Computed values

With r²SCAN+rVV10, we obtain for an unsupported (-111) nanosheet comprising 5 cationic layers of m-ZrO2 (P21/c) (H2O uptake: 6 per 44 Å² per face) (remark: not checked against measurements) an interlayer spacing between cation layers 1 and 2 (numbered from the surface, averaged over both faces) of 3.167 angstrom and an interlayer spacing between cation layers 2 and 3 (numbered from the surface, averaged over both faces) of 3.171 angstrom.